| Compound | Symmetry | Case | Theory | Result |
|---|---|---|---|---|
| TiTa<sub>2</sub>Cr | #123 | - | r2SCAN | ρ 11.90 g/cc; average nearest-neighbour interatomic distance 2.711 Å; lattice constant a 3.109 Å; lattice parameter c 6.665 Å; average Ta-site bond length (13 nearest neighbors) 2.887 Å |
| PdAuZn | #8 | (001) biaxial strain, ε<sub>∥</sub> = -2.25%, ε<sub>⊥</sub> = 0 | HSEsol | density of electronic states g(E) within roughly 0.2 eV on either side of the Fermi level 0.180 states/eV per atom; E(ε) − E(0) 18.95 meV per atom; direction-averaged in-plane stress σ<sub>ip</sub> (positive for tension) -9.597 GPa |
| MgInAlO<sub>4</sub> | #160 | +2% uniaxial deformation along [0001] | MACE-MPA-0 (machine-learned potential) | atomic volume 12 Å3/atom |
| inverse Heusler Mn<sub>2</sub>NiGa | #216 | - | r²SCAN+rVV10 | calculated energy band gap 0.0 eV |
| ZrNi<sub>5</sub> | #65 | - | HSE06 | density of electronic states g(E) within roughly 0.2 eV on either side of the Fermi level 0.372 states/eV per atom |
| Ca<sub>3</sub>MoO<sub>6</sub> | #146 | - | PBEsol | atomic volume 13 Å3/atom |
| WMoRu6 | P-6m2 | - | PET-MAD-S 1.6 (machine-learned potential) | lowest zone-center optical phonon frequency (negative if imaginary) 100.7 cm-1 |
| chalcopyrite BeGeP<sub>2</sub> | - | - | r2SCAN | bulk modulus B<sub>0</sub> 91 GPa |